rutile tin dioxide, (N(O) + H(i)) complex, charge +1, spin 1/2, about Cs symmetry, nucleus: O with 3 Sn at 2.05 to 2.09 Å, 2.9 Å from the atom with the most spin, mean of 2 alike by HSE06 (remark: a lower, rearranged state exists) -> ¹⁷O isotropic hyperfine coupling constant -2.40 MHz, anisotropic part b of the ¹⁷O hyperfine interaction (A∥ = a_iso + 2b) -2.76 MHz, e²qQ/h for ¹⁷O 6.57 MHz, quadrupolar asymmetry parameter ηQ 0.23, spin density integrated over the atom's Voronoi cell 0.013 electrons, PAW-sphere p spin population of the atom 0.011 electrons
alpha-quartz silica, point defect Ag(i), charge 0, spin 1/2, about C2 symmetry, nucleus: O with 2 Si at 1.60 to 1.63 Å, 3.68 Å from the atom with the most spin, mean of 2 alike by DD-PBE0 on HSE06 geometries (remark: this charge is never the stable one) -> ¹⁷O isotropic hyperfine coupling constant -9.93 MHz, anisotropic part b of the ¹⁷O hyperfine interaction (A∥ = a_iso + 2b) -1.59 MHz, e²qQ/h for ¹⁷O -5.43 MHz, spin density integrated over the atom's Voronoi cell 0.011 electrons